PBE gives CGeSi6 (11-20) (P3m1) (7.4 Å thin film) an electron affinity (EA) of 4.43 eV.

PBE predicts that As substituting for Se (AsSe) in a sheet of GeSe (-1% in-plane biaxial strain, 1 in 16 substituted) (remark: doubtful) has an electron affinity (EA) of 4.71 eV.